Calculated properties

## 4H-SiC in P63mc, Se on C's site, 4H polytype, charge 0, on the C site with 4 Si at 1.88 to 1.90 Å
r²SCAN results
remark: such values missed their lab check
C 1s binding energy shift from the defect-free crystal in the initial-state approximation, for one atom 3.0 Å from the defect centre (lower value of 2 site types at this distance): -0.16 eV
initial-state C 1s core-level binding energy shift relative to the pristine crystal, averaged over 2 atoms at 3.0 Å from the defect center (higher value of 2 inequivalent site types at that distance): -0.10 eV
mean C 1s BE shift vs. defect-free bulk in the initial-state approximation (4 atoms 3.1 Å from the defect centre, lower-valued of 2 groups at this distance): 0.24 eV
initial-state ΔEB(C 1s) w.r.t. perfect crystal (one atom at r = 3.1 Å from defect center, higher-valued of 2 site types at this r): 0.28 eV
mean C 1s BE shift vs. defect-free bulk in the initial-state approximation (3 atoms 3.2 Å from the defect centre, lower-valued of 2 groups at this distance): 0.31 eV
initial-state ΔEB(C 1s) w.r.t. perfect crystal (one atom at r = 3.2 Å from defect center, higher-valued of 2 site types at this r): 0.34 eV